First-principles data

1. CuC2P3 (#63): rVV10 (remark: without LO-TO splitting) highest-frequency Γ mode without LO–TO splitting 1239 1/cm